crystal, space group, case, theory, remark, result
zinc-blende aluminum antimonide, -, "H atom occupying a Sb lattice site, neutral, H relaxed off the site, like an interstitial beside a vacancy", PBEsol (partly with r2SCAN force constants) + T-matrix and Boltzmann transport, "the same calculation in r2SCAN missed its lab check; rough, as an atom is too loosely held to be harmonic", "phonon thermal conductivity at 300 K and a defect density of 1 × 10¹⁷ cm⁻³ 39.6 W/m-K; phonon thermal conductivity at 300 K and a defect density of 1 × 10¹⁸ cm⁻³ 33.5 W/m-K; lattice thermal conductivity κ_l (300 K, 1e19 defects/cm³) 19.9 W/m-K; κ_latt(300 K) at a defect concentration of 1×10²⁰ cm⁻³ 6.93 W/m-K"
(101) surface of α-cristobalite SiO2 with a single-silanol density of 4.9 nm⁻², -, "O atom (in C4FeO4; bonded to C; O-C 1.15 Å; one of 2 alike) of the adsorbed product of the step Fe(CO)5 → Fe(CO)4* + CO, coverage 0.61 per nm²", r2SCAN ΔSCF on r2SCAN+rVV10 geometries, "its lab check passed, but had no case like this; the product may have lower forms; less sure, as electrons probably drifted into a level that the hole pulls down", binding energy E_b of the oxygen 1s level with respect to the vacuum level of the surface without adsorbates (calibrated to one measured line) 538.56 eV; ΔBE(O 1s) vs. the substrate peak 0.59 eV; final-state (screening) contribution to the O 1s binding energy shift from the substrate line -0.46 eV
an N dangling bond (backed by three Ga) near the interface of Si3N4 on the polar faces of Al0.25Ga0.75N, -, "0.9 Å into the Al0.25Ga0.75N from interface 2, the N face, (000-1), of Al0.25Ga0.75N against Si3N4, total charge 0, reaction: N-H → bare N + H on a nearby anion", HSE06 + transition-state theory with a kT/h prefactor, one path at one site in one model; not checked against measurements, "log10(k_f/s⁻¹) with zero-point energy correction at 125 °C 9.0; log10(k_f/s⁻¹) with zero-point energy correction at 400 °C 10.8; log10 k_r (s⁻¹, ZPE-corrected, T = 125 °C) 10.3; log10 k_r (s⁻¹, ZPE-corrected, T = 400 °C) 11.6"
an O vacancy near the interface of orthorhombic HfO2(100) on amorphous SiO2, -, "5.7 Å into the amorphous SiO2 from interface 1, at a site bonded to 2 Si", TASK, one site in one model; includes a wider rearrangement of the stack; the same calculation in HSE06 missed its lab check, "E(+2/0) − E_v, orthorhombic HfO2 2.17 eV"
reaction Ir(MeCp)(chd)* + O* → Ir(chd)* + cyclo[C(CH3)(O)CHCHCHCH]* on Ir(111) precovered with 7.4 O per nm², -, "1.61 nm² cell, chd: 1,3-cyclohexadiene", optB88-vdW//rev-vdW-DF2, "the same calculation in rev-vdW-DF2 missed its lab check on clean surfaces' barriers; an adsorbed state may be short-lived; the path may rise further; only an estimate, as no saddle converged", activation energy relative to the separately adsorbed reactants 1.87 eV
sinoite (disilicon dinitride oxide), -, "defect pair of a C atom occupying a N lattice site and antisite O on the N sublattice, charge +1, spin 1/2, about C1 symmetry, nucleus: Si with 1 O at 1.61 Å, 2 N at 1.72 to 1.73 Å and 1 C at 1.81 Å, 1.81 Å from the atom with the most spin", r2SCAN on HSE06 geometries, -, N↑ − N↓ in the atom's Voronoi cell 0.007 electrons
ordered Hf0.5Zr0.5O2, Pc, "defect pair of an Y atom occupying a Zr lattice site and a missing O atom, an ordered alloy, in its lowest form at each charge", HSE, the supercell may bias an open shell's anisotropy; not checked against measurements, "P_min (q = 0), lowest principal value of the elastic dipole tensor P_ij (P > 0 for expansion) 3.4 eV; intermediate principal elastic dipole component, charge 0 (sign convention: positive = expansive) 4.5 eV; largest eigenvalue of the defect force-dipole tensor at charge 0 (positive when the defect expands the lattice) 7.4 eV"
4H-SiC, P63mc, "Ga on Si's site next to O on C's site, 4H polytype, charge 0, spin 1/2, on the hexagonal site of Si and the quasi-cubic site of C, about C1 symmetry, nucleus: O with 2 Si at 1.76 Å and 1 Ga at 2.15 Å, part of the defect, 2.45 Å from the atom with the most spin", DD-PBE0 on HSE06 geometries, -, Fermi contact hyperfine coupling a_iso of ¹⁷O -241 MHz; ¹⁷O anisotropic hfi parameter (A∥ − a)/2 -7.00 MHz; N↑ − N↓ in the atom's Voronoi cell 0.096 electrons